First-principles data

crystal; symmetry; method; result
InTeCl; P3m1; r2SCAN; effective mass of electrons 0.22 mₑ
L12 TiAl₃; -; r2SCAN; r2SCAN square-wire resistivity ρ (w = 8 nm, T = 300 K) 22.6 μΩ·cm